Calculated properties

According to r2SCAN+rVV10, Ca4SbS2 (space group Cmcm) has an E_form of -1.8 eV atom⁻¹.